Calculated properties

compound  symmetry  theory  average electron effective mass [m₀]
monoclinic Pr2Nb2O7Cl2  C2/m  DFT-r2SCAN  3.90
tetragonal ZnAl2S4 (zinc thioaluminate)  I-42m  DFT-r2SCAN  0.47
monoclinic AcAl(PO4)2  C2/m  DFT-r2SCAN  0.58
KEr2CuSe4  Cmcm  DFT-r2SCAN  0.60
C9H5N3S  P-1  r²SCAN+rVV10  4.60
Fe2InBr8  Cm  r²SCAN+U+rVV10  16.00
monoclinic KNa3MoO5  C2/m  DFT-r2SCAN  5.80
monoclinic Cs3AlTi2O7  C2/c  DFT-r2SCAN  23.00
TaIrCuGa  F-43m  DFT-r2SCAN  1.50
monoclinic RbPbYO3  P2_1/m  r²SCAN+rVV10  1.30
Rb8Fe2O7  P21/c  r²SCAN+U  0.51
monoclinic Rb3Sc2NpS6  C2/m  r²SCAN+rVV10  0.74
RaFeO3  R3m  r²SCAN+U  4.60
tetragonal Zr2FeNiSb2  I-42d  DFT-r2SCAN  0.97
orthorhombic C4H3BF2LiNO4  Pnma  r²SCAN+rVV10  19.00
tetragonal NaBa4P3O  I4/mcm  r²SCAN+rVV10  0.60